{"compound": "H-capped silicon (100)-(2×1) surface, one H on each atom of the dimers", "system": "reaction AsH3 → AsH2* + H* (opening one of the surface's Si-Si bonds), 1.18 nm² cell, gas at 10 Pa", "method": "transition-state theory on ωB97M-V//r2SCAN+rVV10", "remark": "r2SCAN+rVV10 missed its lab check on sticking probabilities", "Arrhenius activation energy of the reaction from the adsorbed state at 250 °C [eV]": 1.96, "log10 of the rate constant from the adsorbed state in s⁻¹ at 250 °C": -7.2, "common logarithm of the rate coefficient for the reverse process (per second) at 250 °C": -8.8, "log10 of the reaction probability at 250 °C": -20.1}
{"compound": "uncovered (111) face of iridium", "system": "N atom (bonded to 2 C and Zr, and to Ir of the surface; one of 2 alike) of intact adsorbed Zr(NMe2)4, coverage 0.98 per nm²", "method": "r2SCAN on r2SCAN+rVV10 geometries", "ground-state Bader charge of N [e]": -1.15, "atoms-in-molecules (AIM) charge on N with the core vacancy present and its charge counted [e]": -1.16, "Bader electrons gained by the adsorbate upon core-hole creation (overestimates the charge transfer)": 0.69}
{"compound": "uncovered (111) face of copper", "system": "C atom (bonded to 3 H and C) of intact adsorbed BuOH, coverage 1.14 per nm²", "method": "r2SCAN on r2SCAN+rVV10 geometries", "remark": "the hole is probably overscreened in this small cell", "atoms-in-molecules (AIM) charge on C with the core vacancy present and its charge counted [e]": -1.12, "Bader electrons gained by the adsorbate upon core-hole creation (overestimates the charge transfer)": 0.29}
{"compound": "W", "space_group": "Im-3m, no. 229", "system": "in compression along [111], other stresses relaxed", "method": "r²SCAN", "remark": "past the first instability in r2SCAN", "true compressive stress at 18% compression [GPa]": 171.6, "true compressive stress at 20% compression [GPa]": 205.2, "true compressive stress at 22% compression [GPa]": 247.6, "true compressive stress at 24% compression [GPa]": 302.4, "true compressive stress at 26% compression [GPa]": 368.6, "true compressive stress at 28% compression [GPa]": 446.9}
{"compound": "2H-MoS2 (P63/mmc) containing 2.3×10²¹ cm⁻³ substitutional Nb_Mo defects (12.5% of Mo sites)", "system": "bulk layered crystal, periodic array of neutral dopants, at the undoped r2SCAN+rVV10 lattice, no spin-orbit coupling", "method": "r2SCAN on r2SCAN+rVV10 geometries", "remark": "not checked against measurements; the band is ill-defined at some k-points", "v_doped/v_undoped (band velocity at the Fermi surface, supercell folding corrected)": 1.04, "Bloch spectral weight of the unfolded band at the Fermi level EF [%]": 82, "Nb character of the band at the Fermi surface [%]": 3.7, "band weight on replaced host atom (undoped, at FS) [%]": 7.7}
{"compound": "ε-Ti2N", "space_group": "P4_2/mnm, no. 136", "method": "r2SCAN + spin-orbit coupling", "remark": "not checked against measurements", "resistivity–mean free path product for transport along a, constant-λ approximation [×10⁻¹⁶ Ω m²]": 20.6, "product of bulk resistivity and electron mean free path for current along c, with constant mean free path [×10⁻¹⁶ Ω m²]": 7.39, "direction-averaged ρ₀λ product (constant mean free path approximation) [×10⁻¹⁶ Ω m²]": 12.9}
{"compound": "CaF2", "space_group": "Fm-3m, no. 225", "system": "point defect La_Ca, in its lowest form at each charge", "method": "DD-r2SCAN", "remark": "not checked against measurements", "relaxation volume in charge state +1 with the Fermi level at the valence band maximum [Å³]": 10.5, "relaxation volume in charge state +1 with the Fermi level at the conduction band minimum [Å³]": 21.8, "formation energy shift per percent of tensile biaxial (001) strain, q = +1, at EF = EV [meV/%]": -89, "slope of defect formation energy vs. tensile strain, uniaxial stress along [110], charge +1, Fermi level at the valence band edge [meV/%]": -25}
{"compound": "loss of one H atom from adsorbed CH3N(CH3)CH2CHNCH3 to the surface, forming CH3N(CH3)CH2CNCH3* and H*, on Si-terminated CoSi2(111)", "method": "harmonic transition-state theory on RPBE//rev-vdW-DF2", "log10 kf(200 °C) in s⁻¹": 9.4, "log10 kf(300 °C) in s⁻¹": 10.0, "log10 kf(400 °C) in s⁻¹": 10.5, "log10 of the backward rate constant in site⁻¹ s⁻¹ at 300 °C and unit coverages": 7.5, "log10 of the probability of reaction per surface impingement from the gas at 300 °C": -7.5}
{"compound": "α-quartz SiO2", "system": "Vac_O–Ge_Si, charge +1, spin 1/2, about C1 symmetry, nucleus: O with 2 Si at 1.61 Å, 4.28 Å from the atom with the most spin", "method": "DD-PBE0 on HSE06 geometries", "remark": "this charge is never the stable one", "¹⁷O isotropic hyperfine coupling constant [MHz]": -4.52, "uniaxial hyperfine constant b of the oxygen-17 nucleus (A∥ = a + 2b) [MHz]": -0.57, "quadrupolar coupling constant χ of oxygen-17 [MHz]": -5.48, "Voronoi atomic spin population ρ [electrons]": 0.003}
{"compound": "Cl atom loss from gaseous HfHCl3 to form HfHCl2", "method": "CCSD(T)//ωB97X-D3(BJ)", "remark": "not checked against measurements", "0 K bond dissociation energy [eV]": 5.39}
{"compound": "surface reaction Ti(NH)F_ads → TiNF_ads + H_ads on TiN(100), N/Ti termination", "method": "rev-vdW-DF2", "remark": "this method puts whole depositions too far uphill", "ΔrE for separately adsorbed species [eV]": 1.06}
{"compound": "amorphous-phase Ga2O3", "system": "O atom (neighbours Ga at 1.81 Å (which has 4 O), Ga at 1.81 Å (4 O); 2.89 Å from the defect) at an O vacancy (charge 0; the missing O was bonded to 3 Ga; nearest metals Ga at 1.4 Å, Ga at 1.5 Å, Ga at 2.3 Å, Ga at 3.2 Å and Ga at 3.6 Å), 1 eV broadening, energy scale calibrated to ZnO's measured peak", "method": "r2SCAN with half a core hole", "remark": "such values missed their lab check; a learned potential made the glass", "X-ray absorption onset E_onset at the O K edge (0.25 Mb criterion) [eV]": 532.11, "O K-edge XAS intensity-weighted average energy (IWAE, 528–548 eV) [eV]": 538.60, "location of the 1st of 2 maxima in the O K-edge absorption cross-section [eV]": 536.4, "O K-edge photoabsorption peak location (no. 2 of 2) [eV]": 546.7}